With optB88-vdW//rev-vdW-DF2, we obtain for the reaction Ru(dmbd)(CO)3* → Ru(dmbd)(CO)2* + CO* on Ru(0001) precovered with 1.3 dmbd per nm² (1.59 nm² cell, dmbd: 2,3-dimethylbutadiene) (remark: the same calculation in rev-vdW-DF2 missed its lab check on clean surfaces' barriers) a transition-state level on the energy profile, with the gas-phase reactant as zero of -3.58 eV and an ETS(covered) − ETS(clean), both relative to the gas phase of -0.22 eV.